Calculated properties

1. Ag$_2$Al$_2$Se$_3$S (C2, No. 5): PET-OMAD-S (machine-learned potential) atomic volume 23 Å^3/atom